Formula & Case & Theory & Result \\
\hline
product complex of the gas-phase protolysis IrF6 + (CH3)3CNH2 → Ir((CH3)3CNH)F5 + HF & quartet & ωB97X-D3(BJ) & molar entropy at 298 K and 1 bar referenced to the isolated reactants -132.0 J/(mol K); sum of Hirshfeld charges on the atoms of the first reactant -0.48 e; total spin population on the atoms of the first reactant 2.11 \\
gas-phase PtF$_6$ + Al(CH$_3$)$_3$ ligand-exchange product complex before dissociation into Pt(CH$_3$)F$_5$ and Al(CH$_3$)$_2$F & triplet & ωB97X-D3(BJ) & molar entropy at 298 K and 1 bar referenced to the isolated reactants -129.6 J/(mol K); r(F-Al) for the shorter additional inter-reactant bond 1.84 Å; Mayer BO (F-Al, shorter additional reactant–reactant bond) 0.60; r(F-Al) for the longer additional inter-reactant bond 1.86 Å; F–Al Mayer bond order (longer extra bond linking the reactants) 0.57; sum of Hirshfeld charges on the atoms of the first reactant -0.53 e \\
product complex of the gas-phase oxygen transfer Ru(C6H6) + N2O → RuO(C6H6) + N2 & triplet & ωB97X-D3(BJ) (ωB97X-V for some structures) & molar entropy at 298 K and 1 bar referenced to the isolated reactants -119.8 J/(mol K) \\
entrance-channel complex of the gas-phase SnCl$_4$ + Al(C$_2$H$_5$)$_3$ → Sn(C$_2$H$_5$)Cl$_3$ + Al(C$_2$H$_5$)$_2$Cl exchange reaction & singlet & ωB97X-D3(BJ) & molar entropy at 298 K and 1 bar referenced to the isolated reactants -164.5 J/(mol K); sum of Hirshfeld charges on the atoms of the first reactant 0.22 e \\
prereactive complex in the gas-phase abstraction reaction of H atoms with TiF$_4$ forming TiF$_3$ and HF & doublet & ωB97X-D3(BJ) & molar entropy at 298 K and 1 bar referenced to the isolated reactants -51.9 J/(mol K); sum of Hirshfeld charges on the atoms of the first reactant -0.04 e; total spin population on the atoms of the first reactant 0.05 \\
the product complex of the gas-phase ligand exchange WOCl4 + Al(N(CH3)2)3 → WO(N(CH3)2)Cl3 + Al(N(CH3)2)2Cl & singlet & ωB97X-D3(BJ) & molar entropy at 298 K and 1 bar referenced to the isolated reactants -174.5 J/(mol K); internuclear distance R(Cl–Al) of the additional bond between the two reactant fragments 2.28 Å; order of the additional chlorine-aluminum bond between the two reacting species from Mayer analysis 0.63; sum of Hirshfeld charges on the atoms of the first reactant -0.11 e \\
intermediate of the gas-phase silylation Rh(C2H4)2(acac) + Si2H6 → Rh(C2H4)2(SiH3) + SiH3OC(CH3)(CHC(CH3)(O)) & singlet, whose only reacting bonds are the old Rh-O and the new Rh-Si; acac: acetylacetonate & ωB97X-D3(BJ) & molar entropy at 298 K and 1 bar referenced to the isolated reactants -161.4 J/(mol K); internuclear distance R(Rh–Si) of the additional bond between the two reactant fragments 2.33 Å; order of the additional rhodium-silicon bond between the two reacting species from Mayer analysis 0.84; sum of Hirshfeld charges on the atoms of the first reactant 0.23 e \\
reactant complex of the gas-phase protolysis Rh(acac)(cod) + HCl → Rh(cod)Cl + Hacac & singlet; Hacac: acetylacetone (enol), acac: acetylacetonate, cod: 1,5-cyclooctadiene & ωB97X-D3(BJ) & molar entropy at 298 K and 1 bar referenced to the isolated reactants -131.2 J/(mol K); sum of Hirshfeld charges on the atoms of the first reactant 0.09 e \\